transition-state theory on ωB97M-V//PBE0-D3(BJ) run on gas-phase reaction SeEt2 + H2O → SeEt(OH) + C2H6 (remark: not checked against measurements; the barrier from the reactants' complex may be much higher) finished: log10 of the pseudo-first-order rate constant in s⁻¹ at 100 Pa of co-reactant and 200 °C = -36.5, log10 of the pseudo-first-order rate constant in s⁻¹ at 100 Pa of co-reactant and 300 °C = -29.6, log10 of the pseudo-first-order rate constant in s⁻¹ at 100 Pa of co-reactant and 400 °C = -24.7